| Formula | System | Theory | Result |
|---|---|---|---|
| clean Ge(100)-p(2×2) buckled-dimer surface after addition of 4.7 Cl atoms per nm² | recoil ejection of Cl from the surface, PKA: outermost Cl with 1 Cl–Ge bond to the surface, E<sub>PKA</sub> = 4.054 eV, direction: outward normal, cell: 1.28 nm², temperature: 0 K, one trajectory | r2SCAN molecular dynamics | surface-normal KE of Cl (t = 13.15 fs) 3.02 eV; surface-normal KE of Cl (t = 25.11 fs) 2.04 eV; surface-normal KE of Cl (t = 43.21 fs) 1.13 eV; surface-normal KE of Cl (t = 67.1 fs) 0.65 eV; surface-normal KE of Cl (t = 93.89 fs) 0.44 eV |
| initially bare Cu(110), then modified (added Cl: 11.2 per nm²) | recoil ejection of Cl from the surface, kick along the outward normal to the Cl atom, which has 2 Cl-Cu bonds to the surface and is outermost, 0.72 nm² cell at 0 K, one trajectory after a recoil of 4.817 eV | r2SCAN molecular dynamics | surface-normal KE of Cl (t = 103.72 fs) 1.03 eV |